ωB97M-V//r2SCAN+rVV10 run on a-HfO2 (6.7 OH/nm²), reaction OH* + triazole → C2H2N3* + H2O (triazole = 1,2,4-triazole), supercell area of 1.19 nm² (remark: r2SCAN+rVV10 missed its lab check on barriers; a lower path may exist; one patch of a glass that a learned potential made) finished: transition-state energy relative to the adsorbed state = 0.85 eV, ΔE‡ relative to the separated reactants = -0.75 eV
LAK on r2SCAN geometries run on amorphous InGaZnO4 generated with a cooling rate of 3 K/ps, Ga atom (bonded to 4 O; 3.55 Å from the defect) at an O vacancy holding one H (charge -1; as H on metal; the missing O was bonded to 3 In; nearest metals In at 1.6 Å, In at 2.1 Å, In at 2.2 Å, Ga at 2.9 Å and Ga at 3.5 Å) (remark: such values missed their lab check; a learned potential made the glass; metals trap two of the electrons, and in HSE06 such forms are almost never as stable as charge +1; the sign means little, as η is near 1) finished: C_Q(⁷¹Ga) = 22.1 MHz
ωB97M-V//r2SCAN+rVV10 run on β-Si3N4(0001) with 6.0 OH/nm² and 6.0 NH/nm², aniline adsorbed, supercell area of 1.50 nm² (remark: not checked against measurements; the slab has a lower form) finished: molecular E_ads, negative for exothermic adsorption = -0.80 eV
ωB97M-V//ωB97X-D3(BJ) run on the gas-phase dissociation LaI3⁻ → LaI2 + I⁻ (remark: not checked against measurements) finished: reaction energy for dissociation at 0 K = 2.81 eV
RPBE run on a single N adatom on Ni(111) (remark: the same calculation in r2SCAN+rVV10 missed its lab check on barriers) finished: lowest hopping diffusion barrier = 0.538 eV
r²SCAN run on indium zinc oxide (amorphous, 1 In per 3 Zn), Zn atom (bonded to 4 O; 2.67 Å from the defect) at interstitial H (charge -1; as a hydroxyl; nearest metals Zn at 2.3 Å, Zn at 2.3 Å, Zn at 2.4 Å, Zn at 2.5 Å and Zn at 2.7 Å) (remark: such values missed their lab check; a learned potential made the glass; it may ionize in a larger cell; metals trap two of the electrons, and in HSE06 such forms are almost never as stable as charge +1; includes a lasting rearrangement of the glass) finished: ⁶⁷Zn quadrupole coupling C_Q (eQV_zz/h) = 21.4 MHz, EFG asymmetry parameter η = 0.55
LDA run on ferroelectric orthorhombic (Pca2_1) HfO2 with 6.25% uncompensated oxygen vacancies (per O site), Hf32O60 cell at its equilibrium lattice parameters (remark: not checked against measurements) finished: a = 5.187 angstrom, b-axis lattice constant = 4.969 angstrom, c = 4.950 angstrom
r2SCAN-D4//PBE0-D3(BJ) run on gas-phase reaction Al(NH2)3 → Al(NH2)2 + NH2 (remark: not checked against measurements; a structure keeps a stray imaginary mode) finished: BDE at 298 K = 422.6 kJ/mol
B2GP-PLYP-D3(BJ)//ωB97X-D3(BJ) run on appearance of N⁺ from gaseous BrCN under electron impact (co-products: CBr + 2 e⁻), parent molecule: cyanogen bromide (remark: this method's mean absolute error is over its lab check's limit) finished: 0 K thermochemical threshold energy = 22.56 eV
ωB97M(2)//PBE0-D3(BJ) run on the gas-phase reaction Al(hfac)3 + H2O → Al(OH)(hfac)2 + Hhfac, hfac: hexafluoroacetylacetonato (remark: not checked against measurements) finished: 298 K reaction enthalpy = 107.0 kJ/mol
scalar-relativistic r2SCAN run on isolated neutral Rb–Os atom pair, lowest-energy state found, separate α and β spatial orbitals finished: excess of α over β electrons at an interatomic distance of 0.8 Å = 1, excess of α over β electrons at an interatomic distance of 0.9 Å = 1, excess of α over β electrons at an interatomic distance of 1 Å = 1, excess of α over β electrons at an interatomic distance of 1.1 Å = 1, excess of α over β electrons at an interatomic distance of 1.2 Å = 1, excess of α over β electrons at an interatomic distance of 1.3 Å = 1
ωB97X-D3(BJ) run on gaseous TeO2Cl2⁺, doublet, cation of: dichlorodioxotellurium finished: min. Te-O distance (centre to ligand) = 1.747 angstrom, max. central atom-ligand distance d(Te-O) = 1.908 angstrom, center-to-ligand Te-Cl separation = 2.217 angstrom, Cl-Te-Cl bond angle = 104 °, smallest Cl–Te–O bond angle = 103 °, maximum Cl–Te–O valence angle = 118 °
harmonic transition-state theory on r2SCAN+rVV10//rev-vdW-DF2 run on the reaction CH2NCH2* + O* → CH2NCH* + OH* on Cu(111) (remark: the same calculation in rev-vdW-DF2 missed its lab check on barriers) finished: log₁₀(k_1/s⁻¹), forward step, per site with θ = 1 for each adsorbed reactant, T = 200 °C = 3.7, log₁₀(k_1/s⁻¹), forward step, per site with θ = 1 for each adsorbed reactant, T = 300 °C = 5.3, log₁₀(k_1/s⁻¹), forward step, per site with θ = 1 for each adsorbed reactant, T = 400 °C = 6.5, log10 of the reverse rate constant in s⁻¹ at 300 °C, per site at unit coverages = 5.5
one-shot HSE06 on r2SCAN+rVV10 orbitals and geometries run on substrate-free Hf0.5Zr0.5O2 film with a thickness of 6 cation layers, cut parallel to the (100) plane of the polar Pca21 crystal, c as the polar axis, Hf layers alternating with Zr layers, each surface carrying 2 adsorbed H2O per 26 Å² (remark: not checked against measurements) finished: relative energy (references: bulk monoclinic P21/c and free H2O, 0 K) = 73.7 meV per cation, bulk energy of the parent phase with respect to monoclinic P21/c bulk = 66.1 meV per cation
r2SCAN+rVV10 run on clean TiSi2(001) with the C54 structure, reaction [C4H9S]* + Ru(tmm)(CO)3 → [C4H9S]Ru(tmm)(CO)2* + CO (Ru(tmm)(CO)3 = tricarbonyl(trimethylenemethane)ruthenium) at a full inhibitor layer of butanethiol (bound by BuSH → C4H9S* + H*; 5.1 per nm²), less one molecule per cell,, supercell area of 1.57 nm² (remark: not checked against measurements; a higher saddle may lie on the way; an unconfirmed saddle; the slab has a lower form) finished: ΔE‡ relative to the separated reactants = 1.40 eV, transition-state energy relative to the adsorbed state = 1.88 eV
r2SCAN + harmonic transition-state theory run on C DB backed by three Si atoms near the 4H-SiC(11-20)/SiO2 interface, 0.8 Å into the 4H-SiC from interface 1, total charge 0, reaction: C• + H2 → C-H + H (remark: one path at one site in one model; only H's modes are counted; no tunnelling; the same calculation in HSE06 missed its lab check) finished: forward H/D kinetic isotope effect at 125 °C = 4.4, forward H/D kinetic isotope effect at 400 °C = 2.8, k_r,H/k_r,D at 125 °C = 2.6, k_r,H/k_r,D at 400 °C = 2.0
r2SCAN-D4//ωB97X-D3(BJ) run on gaseous Mo(NH2O)(OH)Br2 (remark: the singlet is spin-contaminated, so the true gap may be twice this) finished: E(singlet) − E(triplet) = 40.1 kJ/mol
r2SCAN + T-matrix and Boltzmann transport run on InP, Ga_In center, charge q = 0, n_def = 1×10²⁰ cm⁻³ (remark: this method missed its lab check) finished: lattice thermal conductivity at 300 K with a boundary scattering length of 20 nm = 4.16 W/m-K, lattice thermal conductivity at 300 K with a boundary scattering length of 100 nm = 10.1 W/m-K, lattice thermal conductivity at 300 K with a boundary scattering length of 1000 nm = 23.2 W/m-K
ωB97M-V/SMD//B3LYP-D4 run on the second transition state in the aqueous cleavage of the Si-Ge bond of Si(GeH3)(OH)2-GeH3 (a cluster model of SiGe) by water (helped by F⁻), 3 further explicit waters, etchant at 1 mol/L, direct path with no adduct; at this point: H transfer finished: IAO partial charge of the central Si = 1.55 e, leaving-germanium IAO charge = -0.16 e
rev-vdW-DF2//r2SCAN+rVV10 run on Cu2O(100) with bridging OH at an areal density of 5.6/nm², standing in for copper's native oxide, tetrakis(tert-butoxo)hafnium adsorbed, supercell area of 1.43 nm² (remark: not checked against measurements; crowded by its periodic images; includes a rearrangement of the surface) finished: molecular E_ads, negative for exothermic adsorption = -0.86 eV
ωB97M-V//ωB97X-D3(BJ) run on intermediate formed when CuCl undergoes gas-phase ligand exchange with BH3 to yield CuH and BH2Cl, singlet, both breaking and forming bonds present (remark: not checked against measurements) finished: H − H(separated reactants) at 298 K = -97.4 kJ/mol
ωB97M-V/SMD//B3LYP-D4 run on second intermediate of Si-N bond breaking in the aqueous etching of SiCN by HF (modeled with the Si(CH3)(NH2)2-NHSiH3 cluster), 3 further explicit waters, etchant at 1 mol/L, associative path; at this point: adduct finished: Si–N(leaving group) Wiberg bond index = 0.76, IAO partial charge of the central Si = 1.66 e, leaving-nitrogen IAO charge = -1.17 e, bond order (Wiberg) of the new Si–O linkage = 0.53
r²SCAN run on S substituting for Mo at the metastable form of the coincidence interface of tetragonal MoSi2(110) with O-terminated α-quartz SiO2(0001), solute occupying an Mo site 0.4 Å from the interface plane, one per 1.59 nm², surface cells matched 9:7, rotated by 19°, SiO2 strained 4.4% and 4% (remark: not checked against measurements; an idealized interface, with no sites tried inside the SiO2; the partner has distorted; the clean interface may be only metastable; the host has moments that may be an artifact; the solute relaxes over 1 Å off that site) finished: E_seg vs. substitutional solute in bulk MoSi2 (E_seg < 0: segregation favored) = -6.80 eV
B3LYP-D4/C-PCM with no outer waters run on aqueous [SnCl3(H2O)3]⁺, distorted octahedral, singlet finished: largest harmonic wavenumber = 3760 cm⁻¹
a collision-limit estimate on ωB97M(2)//PBE0-D3(BJ) run on gas-phase reaction LaCl → La + Cl (remark: not checked against measurements; a ground state's spin is unsure; spin-orbit coupling is treated only roughly) finished: log10 of an upper bound on the high-pressure rate constant in s⁻¹ at 200 °C = -40.0, log10 of an upper bound on the high-pressure rate constant in s⁻¹ at 300 °C = -30.5, log10 of an upper bound on the high-pressure rate constant in s⁻¹ at 400 °C = -23.8
LDA run on o-ZrO2 (Pca2₁, polar), ε_biax = +3%, (001) film, monodomain, axes: 1 long, 3 along P (P = 0 in fluorite) (remark: not checked against measurements) finished: elastic constant C44 = 81 GPa, elastic constant C55 = 70 GPa, elastic constant C66 = 98 GPa
r²SCAN run on amorphous Ga-Zn oxide (Ga:Zn = 1:1), O vacancy holding one H (charge 0; as H on metal; the missing O was bonded to 2 Ga and 1 Zn; nearest metals Ga at 1.9 Å, Ga at 1.9 Å, Zn at 2.0 Å, Ga at 3.6 Å and Ga at 3.6 Å) (remark: not checked against measurements; a learned potential made the glass; it may ionize in a larger cell; this form is never the stable one in HSE06) finished: overall ESR hyperfine broadening from In, Ga and H nuclei (standard deviation σ) = 139.4 mT, second-moment width √M_2 of the full In, Ga and H ESR hyperfine envelope omitting the nucleus with the largest share of M_2 = 22.1 mT, effective fraction of the ~160-atom cell over which the spin is delocalised (participation ratio) = 0.029
HSE06 + one-dimensional multiphonon theory run on alpha-quartz SiO2 [P3221], Os_Si center, net spin moment: 2 μB for charge 0, 3 μB for charge -1, metastable defect configuration for charge 0 (remark: a lower electronic state was found; the carrier changes its orbital on the way; other routes probably dominate; such values missed their lab check badly, and real capture can be far faster) finished: electron capture cross section by direct multiphonon emission at 300 K for the defect in charge state 0 = 3.3e-23 cm², electron capture cross section by direct multiphonon emission at 150 K for the defect in charge state 0 = 6e-24 cm², electron capture cross section by direct multiphonon emission at 450 K for the defect in charge state 0 = 1.9e-22 cm², direct multiphonon rate coefficient for electron capture at T = 300 K into the defect with initial charge q = 0 = 5.5e-16 cm³/s, E_σ for electron capture near 300 K, initial charge state q = 0 = 0.09 eV
r²SCAN run on non-crystalline Ga2O3, O atom (of a hydroxyl; neighbours Ga at 1.78 Å (which has 4 O); H at 0.978 Å; 0.98 Å from the defect) at interstitial H (charge -1; as a hydroxyl; nearest metals Ga at 2.4 Å, Ga at 2.7 Å, Ga at 2.8 Å, Ga at 2.9 Å and Ga at 3.1 Å) (remark: such values missed their lab check; a learned potential made the glass; metals trap two of the electrons, and in HSE06 such forms are almost never as stable as charge +1) finished: ¹⁷O C_Q = 6.97 MHz, EFG asymmetry parameter η = 0.76
PBEsol at r2SCAN's lattice run on α-SnO [P4/nmm], Y on Sn's site next to interstitial H, charge 0, C4v symmetry, local vibrational mode: the highest of 2, mainly a stretch of Y-H finished: harmonic wavenumber ν̃ = 1295 cm⁻¹
LAK + Boltzmann transport with a constant mean free path run on TlCu2S2 [I4/mmm], crystal structure from r2SCAN (remark: the same calculation in r2SCAN missed its lab check; so anisotropic that a polycrystal's value can lie far from the mean) finished: ordinary Hall coefficient R_0 at 295 K in a weak field parallel to a (negative for electron-like carriers) = 3.49 ×10⁻¹⁰ m³/C, 295 K low-field ordinary Hall coefficient (B along c, electrons negative, holes positive) = 4.47 ×10⁻¹⁰ m³/C, direction-averaged ordinary low-field Hall coefficient R_H at 295 K (negative for electrons) = 3.82 ×10⁻¹⁰ m³/C
transition-state theory with Eckart tunneling on ωB97M-V//ωB97X-D3(BJ) (ωB97X-V for some structures) run on the gas-phase ligand exchange WF6 + Al(CH3)2Cl → WClF5 + Al(CH3)2F (remark: not checked against measurements) finished: common logarithm of the limiting high-pressure reaction probability per collision at 100 °C = -9.3, common logarithm of the limiting high-pressure reaction probability per collision at 200 °C = -8.4, common logarithm of the limiting high-pressure reaction probability per collision at 300 °C = -7.8, common logarithm of the limiting high-pressure reaction probability per collision at 400 °C = -7.4